DFT results

r2SCAN+rVV10 run on orthorhombic InAl₂Sb₃ (space group Imm2) finished: bulk modulus = 53 GPa
r2SCAN+U run on monoclinic Cu₂NiTiO₄ (space group P2/c) finished: bulk modulus = 155 GPa
r2SCAN+rVV10 run on triclinic Pa₂SnO₆ (space group P1̄) finished: bulk modulus = 108 GPa
r2SCAN run on tetragonal Ba₂MgAl₅Si₂ (space group P4̄m2) finished: bulk modulus = 56 GPa
r2SCAN run on triclinic Mg₃Ga₄Al₂Te₁₂ (space group P1) finished: bulk modulus = 24 GPa
r2SCAN run on trigonal NaScHf₂S₆ (space group P3̄1m) finished: bulk modulus = 31 GPa
r2SCAN run on orthorhombic Cd₂SnGeN₄ (space group Pmn2₁) finished: bulk modulus = 145 GPa
r2SCAN+U run on orthorhombic V₂O₅ (space group P2₁2₁2₁) finished: bulk modulus = 33 GPa; vs observed: V2O5 (Pmmn): bulk modulus 50 GPa